Simulation summary

| compound | symmetry | case | functional | remark | enthalpy relative to the I4/mmm structure [meV/atom] |
|---|---|---|---|---|---|
| Nb$_2$S$_5$ (niobium sulfide) | P2/m | at 4 GPa | SCAN | doubtful: it includes the strain energy of another functional's geometry | -366.1 |
| SiO$_2$ | P4$_1$2$_1$2 | at 6 GPa | PBE+D3 | - | -199.2 |
| α-V2O5 | Pmmn | at 5 GPa | SevenNet-l3i5 (machine-learned potential) | - | -235.5 |
| Al$_2$Cu intermetallic | I4/mcm | at 9 GPa | EAM (force field) | - | 85.66 |